Computed values

Q: What does PBEsol on HSE06 geometries give for Si on Hf's site next to W on Hf's site in monoclinic HfO2 in P21/c (charge -1, spin 1/2, about C1 symmetry, nucleus: W with 7 O at 2.04 to 2.18 Å, part of the defect and with the most spin) (remark: transition-metal guests' couplings missed their lab check; may be spin-contaminated; the orbital term is left out, and may be large; the isotropic part lacks core polarization)?
A: The anisotropic ¹⁸³W hyperfine coupling constant b (A∥ = a + 2b) is -17.9 MHz.

Task: estimate the PBEsol on HSE06 geometries result for a vacancy–W defect pair (v(Zr)–W(Hf)) in HfZrO4 (HZO) in No. 7 (polar orthorhombic phase, Hf and Zr in alternate (001) planes, charge -3, spin 1/2, about C1 symmetry, nucleus: W with 7 O at 1.77 to 2.50 Å, part of the defect and with the most spin) (remark: transition-metal guests' couplings missed their lab check; the orbital term is left out, and may be large; the isotropic part lacks core polarization).
Answer: anisotropic ¹⁸³W hyperfine coupling constant b (A∥ = a + 2b) -31.7 MHz